DFT results

* CuSeO3·2H2O (space group P2_12_12_1, No. 19): r2SCAN hole mass (along c) 5.8 m_e, hole mass (along a) 35 m_e, hole mass (along b) 45 m_e
* Rb3Pm2AcSe6 (space group C2/m, No. 12): r2SCAN+rVV10 hole mass (along a) 0.69 m_e, hole mass (along b) 0.71 m_e, hole mass (normal to the ab plane) 3.2 m_e
* C24H20Br2O6 (space group P-1, No. 2): r2SCAN+rVV10 hole mass (at 22° from [110]) 4.7 m_e, hole mass (at 10° from [1−10]) 11 m_e
* TlTiVO6 (space group P4_2nm, No. 102): r2SCAN hole mass (in the ab plane) 1.8 m_e, hole mass (along c) 2.5 m_e
* Mn(NH3)2I2 (space group C2/m): r2SCAN+U+rVV10 hole mass (at 2° from the normal to the ab plane) 1.2 m_e, hole mass (along b) 2.3 m_e, hole mass (at 2° from a) 5.8 m_e
* K2PdRh2O6 (space group C2/m, No. 12): r2SCAN hole mass (along a) 6.6 m_e, hole mass (along b) 6.9 m_e, hole mass (normal to the ab plane) 22 m_e
* EuBiW2O9 (space group Pnma, No. 62): r2SCAN hole mass (along c) 2.7 m_e, hole mass (along b) 3.6 m_e
* Ba6Sb3As (space group P2_1/c, No. 14): r2SCAN+rVV10 hole mass (along b) 2.7 m_e, hole mass (at 4° from a) 3.5 m_e, hole mass (at 4° from the normal to the ab plane) 5.3 m_e
* NaYGe2O6 (space group C2/c, No. 15): r2SCAN hole mass (at 20° from [10−1]) 4.9 m_e, hole mass (along b) 6.5 m_e, hole mass (at 14° from [101]) 21 m_e
* MgHg4Te5 (space group I-4m2, No. 119): r2SCAN+rVV10 hole mass (in the ab plane) 0.49 m_e, hole mass (along c) 0.74 m_e
* Ba2CmWO6 (space group C2/m, No. 12): r2SCAN+U hole mass (along b) 1.1 m_e, hole mass (along c) 1.3 m_e
* Ce8VS17 (space group C2/m, No. 12): r2SCAN hole mass (along b) 5.8 m_e, hole mass (at 4° from c) 10 m_e, hole mass (at 4° from the normal to the bc plane) 33 m_e